Ti₃Nb₂Ru₅ intermetallic in P4/mmm, tetragonal, (110) facet, 8.7 Å film
functional: DFT (LDA)
remark: doubtful: it includes the strain energy of another functional's geometry
surface energy: 2.85 J/m2

Pt₂CuAl intermetallic in I4/mmm, tetragonal, (100) facet, 8.0 Å film
functional: DFT (LDA)
remark: doubtful: it includes the strain energy of another functional's geometry
surface energy: 2.32 J/m2

HfRuSi in Pnma, (010) surface, 4.0 Å film
functional: DFT-r2SCAN
surface energy: 2.61 J/m2

tin tantalum oxide SnTaO₃ in C2, monoclinic, (100) facet, 5.2 Å film
functional: DFT-PBEsol
surface energy: 0.65 J/m2

LiLa2NbO6 in P21/c, (010) surface, 11.5 Å film
functional: DFT-r2SCAN
surface energy: 1.09 J/m2

cesium silver vanadium sulfide Cs₂AgVS₄ in Fddd, orthorhombic, (010) facet, 13.9 Å film
functional: DFT-PBEsol
surface energy: 0.22 J/m2

LaRhAl₂ intermetallic in Cmcm, orthorhombic, (001) facet, 10.9 Å film
functional: MACE-MPA-0 (machine-learned potential)
surface energy: 1.17 J/m2

FeCo₂Ni intermetallic in R3m, rhombohedral, (112̄0) facet, 4.9 Å film
functional: PET-OMat-S (machine-learned potential)
surface energy: 2.41 J/m2

rubidium cobalt fluoride Rb₂CoF₄ in I4/mmm, tetragonal, (001) facet, 20.5 Å film
functional: MS0
remark: doubtful: it includes the strain energy of another functional's geometry
surface energy: 0.09 J/m2

PdCuZnAl intermetallic in P4mm, tetragonal, (110) facet, 8.6 Å film
functional: DFT-r2SCAN
surface energy: 1.28 J/m2

ordered W₁.₅Mo₁.₅Al(101̄0) surface in R32, rhombohedral, 6.0 Å film
functional: DFT-HSE06
remark: doubtful: it includes the strain energy of another functional's geometry
surface energy: 3.29 J/m2

Ti2NbCN2 in I4mm, (110) surface, 8.6 Å film
functional: HSE12+SOC
remark: doubtful: it includes the strain energy of another functional's geometry
surface energy: 1.55 J/m2

W₈Mo intermetallic in I4/mmm, tetragonal, (110) facet, 13.4 Å film
functional: DFT-PBEsol
surface energy: 3.56 J/m2

Ti₄In intermetallic in Immm, orthorhombic, (010) facet, 7.8 Å film
functional: r²SCAN+SOC
remark: doubtful: it includes the strain energy of another functional's geometry
surface energy: 1.91 J/m2

yttrium indium carbide Y₆In₂C in Fm3̄m, cubic, (111) facet, 22.4 Å film
functional: MACE-MPA-0 (machine-learned potential)
surface energy: 0.96 J/m2

Zr₂Co₃Al intermetallic in P6₃/mmc, hexagonal, (101̄0) facet, 8.7 Å film
functional: DFT (LDA)
remark: doubtful: it includes the strain energy of another functional's geometry
surface energy: 2.68 J/m2

Zn4SSe3 in Cm, (010) surface, 3.9 Å film
functional: SevenNet-0 (machine-learned potential)
surface energy: 0.26 J/m2

Pd₃Sn₄ intermetallic in R3̄m, rhombohedral, (101̄1) facet, 11.0 Å film
functional: DFT-r2SCAN
surface energy: 0.77 J/m2

Ca₃Ag₃AsSb₂(101̄0) surface in P6̄2m, hexagonal, 12.7 Å film
functional: PET-OMat-S (machine-learned potential)
surface energy: 0.70 J/m2

Nb₄InTe₄Se₄(001) surface in F4̄3m, cubic, 16.5 Å film
functional: BEEF-vdW
remark: doubtful: it includes the strain energy of another functional's geometry
surface energy: 0.22 J/m2

MgH₂OCl₂(001) surface in Pnma, orthorhombic, 5.6 Å film
functional: DFT-r2SCAN
surface energy: 0.41 J/m2

CsVSSe₂(010) surface in P1̄, triclinic, 13.1 Å film
functional: DFT-PBEsol
surface energy: 0.29 J/m2

RuCoNiAl in I-4m2, (100) surface, 3.6 Å film
functional: DFT-HSE06
remark: doubtful: it includes the strain energy of another functional's geometry
surface energy: 2.13 J/m2

Ti₆Ru₅Ir intermetallic in Immm, orthorhombic, (001) facet, 12.9 Å film
functional: optB88-vdW
remark: doubtful: it includes the strain energy of another functional's geometry
surface energy: 2.70 J/m2